Computed values

compound  system  theory  remark  result
amorphous HfO2 with 6.7 F atoms/nm²  Cl atom (bonded to 2 Hf of the surface) of reacted SiCl4 (split into Cl3Si (on O) and Cl (on Hf)), surface coverage 0.84 nm⁻²  r²SCAN+rVV10  one small patch, and a learned potential made the glass; the surface is metastable, as it has a lower form; other products may be lower  shortest Cl–Hf bond length to the surface 2.65 angstrom; longest Cl–Hf bond length to the surface 2.72 angstrom; z − z(top heavy atom of the adsorbate-free surface) -0.9 angstrom
(101) surface of α-cristobalite SiO2 with 4.9 Q³ silanols/nm²  band of the Si-O stretch of OH bonded to Hf and Si (one mode per cell) at the reacting site after the step O-HfCl3* + H → O-HfCl2* + HCl (earlier: HfCl4 binds at O-H and loses Cl as HCl), cell area 1.6 nm²  PBEsol  the product may have lower forms  average length of the stretching bonds 1.690 angstrom